Computed values

Formula  Symmetry  Functional  Result
Sn₂SiSe₄  Pnma  r²SCAN  density 4.60 g/cm³; energy above competing phases 44 meV/atom; cohesive energy 3.48 eV/atom
HfZrFe4Si2  P4/mmm  r²SCAN  density 9.01 g/cm³; energy above competing phases 223 meV/atom; cohesive energy 5.30 eV/atom
CuCdZnTe₃  P3̄m1  GGA-PBEsol  density 6.23 g/cm³; energy above competing phases 102 meV/atom; states at Fermi level 0.42 per eV per atom
KHf₂Zr₂N₅  R3̄m  r2SCAN+rVV10  density 8.26 g/cm³; energy above competing phases 16 meV/atom; cohesive energy 6.83 eV/atom; states at Fermi level 0.14 per eV per atom
Ni₄TiGeRe₄Te₂O₂₈  P312  r2SCAN+U+rVV10  density 5.89 g/cm³; energy above competing phases 26 meV/atom
Ge₂(SO₃)(SeO₃)₃  R3̄  r2SCAN+rVV10  density 4.42 g/cm³; energy above competing phases 34 meV/atom; cohesive energy 4.19 eV/atom
Ga₂HfS₄  P3m1  r2SCAN+rVV10  density 4.78 g/cm³; energy above competing phases 4 meV/atom; cohesive energy 4.79 eV/atom
L12 LuAl₃  Pm3̄m  r²SCAN  density 5.91 g/cm³; energy above competing phases -42 meV/atom; cohesive energy 4.23 eV/atom; states at Fermi level 0.28 per eV per atom
AgBF₄  I4̄  r²SCAN  density 4.49 g/cm³; energy above competing phases 28 meV/atom; cohesive energy 4.55 eV/atom
MnFeOsIr  P2₁/m  r²SCAN  density 15.49 g/cm³; energy above competing phases 105 meV/atom; cohesive energy 5.92 eV/atom; states at Fermi level 0.63 per eV per atom
Ba2SrAgAsTe2  P63/mmc  r2SCAN+rVV10  density 5.55 g/cm³; energy above competing phases 24 meV/atom; cohesive energy 4.10 eV/atom
Na3Fe4O8  P-1  r2SCAN+U+rVV10  density 4.18 g/cm³